Calculated properties

V_O defect in the interface region of a-HfO2 on a-SiO2 (0.8 angstroms inside the SiO2 (amorphous) from interface 1) was studied in TASK (remark: one site in one model; one charge is only metastable; the same calculation in HSE06 missed its lab check), where its Et − Ev (0/-1), a-HfO2 equals 6.74 eV.